Calculated properties

We ran r2SCAN meta-GGA on MnP-type vanadium(II) sulfide (-0.8% uniaxial strain along [100]) and found that its distance from vanadium to the furthest atom in its first coordination sphere is 2.521 Å.
When monoclinic NaLiV2Se3S [C2/m] (-1.5% biaxial strain in the (001) plane) is calculated with HSE06 hybrid DFT, the distance from vanadium to the furthest atom in its first coordination sphere is 2.499 Å and the strain component in the direction normal to (001) is 0.725 %.
When Ti2Ta3V3 [Immm] (at 10 GPa) is calculated with r2SCAN meta-GGA, the distance from vanadium to the furthest atom in its first coordination sphere is 3.123 Å and the volume change is -5.183 %.
We ran r2SCAN meta-GGA on TaV5Nb [P-1] (at 10 GPa) and found that its distance from vanadium to the furthest atom in its first coordination sphere is 3.225 Å and its volume change is -4.784 %.
When monoclinic BaVAs2O8 [C2/m] (+1% biaxial strain in the (001) plane) is calculated with r2SCAN meta-GGA, the distance from vanadium to the furthest atom in its first coordination sphere is 1.956 Å and the strain component in the direction normal to (001) is -0.548 %.
We ran r2SCAN meta-GGA on monoclinic calcium metavanadate [C2/m] (+1.2% biaxial strain in the (001) plane) and found that its distance from vanadium to the furthest atom in its first coordination sphere is 1.970 Å and its strain component in the direction normal to (001) is -0.960 %.
When TiVGe2 [Pmm2] is calculated with r2SCAN meta-GGA, the distance from vanadium to the furthest atom in its first coordination sphere is 2.932 Å.
When V4Pd [Fmmm] is calculated with r2SCAN meta-GGA, the distance from vanadium to the furthest atom in its first coordination sphere is 3.100 Å.
When orthorhombic VPSe [Immm] (+1.5% biaxial strain in the (001) plane) is calculated with r2SCAN meta-GGA, the distance from vanadium to the furthest atom in its first coordination sphere is 2.797 Å and the strain component in the direction normal to (001) is -0.864 %.
When orthorhombic VFeRhPt [Pmmm] (at 3 GPa) is calculated with GGA-PBEsol (remark: doubtful), the distance from vanadium to the furthest atom in its first coordination sphere is 2.658 Å and the volume change is -1.218 %.
We ran r2SCAN meta-GGA on V2Ti3Si4 [P21/c] (+0.75% biaxial strain in the (001) plane) and found that its distance from vanadium to the furthest atom in its first coordination sphere is 2.699 Å and its strain component in the direction normal to (001) is -0.346 %.
We ran r2SCAN meta-GGA on orthorhombic V5Ir [Cmmm] (+3% biaxial strain in the (100) plane) and found that its distance from vanadium to the furthest atom in its first coordination sphere is 3.047 Å and its strain component in the direction normal to (100) is -3.416 %.
When orthorhombic V3GeN [Cmcm] (+3.6% biaxial strain in the (001) plane) is calculated with r2SCAN meta-GGA, the distance from vanadium to the furthest atom in its first coordination sphere is 2.053 Å and the strain component in the direction normal to (001) is -2.844 %.
When V3SnO8 [P2] (+1.5% biaxial strain in the (100) plane) is calculated with r2SCAN meta-GGA, the distance from vanadium to the furthest atom in its first coordination sphere is 2.107 Å and the strain component in the direction normal to (100) is -1.633 %.
When monoclinic WV2MoSe8 [Cm] (-2.4% biaxial strain in the (100) plane) is calculated with r2SCAN+D3(BJ), the distance from vanadium to the furthest atom in its first coordination sphere is 2.474 Å and the strain component in the direction normal to (100) is 1.502 %.
When monoclinic PtV2S6 [C2/m] (at 1.5 GPa) is calculated with r2SCAN+D3(BJ), the distance from vanadium to the furthest atom in its first coordination sphere is 2.467 Å and the volume change is -3.104 %.
When Ti2NbVO8 [P2/m] (+0.5% biaxial strain in the (001) plane) is calculated with r2SCAN meta-GGA, the distance from vanadium to the furthest atom in its first coordination sphere is 2.006 Å and the strain component in the direction normal to (001) is -0.489 %.
We ran GGA-PBEsol on orthorhombic TiVO4 [Pmc21] (+1.5% biaxial strain in the (001) plane) and found that its distance from vanadium to the furthest atom in its first coordination sphere is 1.961 Å and its strain component in the direction normal to (001) is -0.655 %.
When orthorhombic Ta5VCo10 [Immm] is calculated with GGA-PBEsol, the distance from vanadium to the furthest atom in its first coordination sphere is 2.543 Å.
When orthorhombic V2MoO8 [Cmm2] is calculated with r2SCAN meta-GGA, the distance from vanadium to the furthest atom in its first coordination sphere is 2.007 Å.
When alpha-Zn2V2O7 [C2/c] (at 3 GPa) is calculated with r2SCAN meta-GGA, the distance from vanadium to the furthest atom in its first coordination sphere is 1.760 Å and the volume change is -5.617 %.
When orthorhombic CrV2CN2 [Fmmm] (+0.5% biaxial strain in the (001) plane) is calculated with GGA-PBEsol, the distance from vanadium to the furthest atom in its first coordination sphere is 2.186 Å and the strain component in the direction normal to (001) is -0.269 %.
When orthorhombic V2NiRh [Cmcm] is calculated with r2SCAN meta-GGA, the distance from vanadium to the furthest atom in its first coordination sphere is 2.681 Å.
When orthorhombic VHf2TaSi4 [Pmmm] (at 3 GPa) is calculated with r2SCAN meta-GGA, the distance from vanadium to the furthest atom in its first coordination sphere is 2.519 Å and the volume change is -1.981 %.